Computed values

AlBP₂ (space group P4̄m2, No. 115) (uniaxial strain ∥ [100]: +2%) was studied in PBEsol on HSE06 bands with spin–orbit coupling (remark: doubtful), where its direction-averaged μe at 300 K equals 322.4 cm² V⁻¹ s⁻¹, its electron mobility μe in the loading direction at T = 300 K equals 646.9 cm² V⁻¹ s⁻¹, its average electron mobility perpendicular to the stress at 300 K equals 160.2 cm² V⁻¹ s⁻¹, its hole mobility μh at 300 K (averaged over directions) equals 474.2 cm² V⁻¹ s⁻¹, its 300 K mobility of holes in the loading direction equals 60.12 cm² V⁻¹ s⁻¹ and its μp (⊥ stress, avg., 300 K) equals 681.2 cm² V⁻¹ s⁻¹.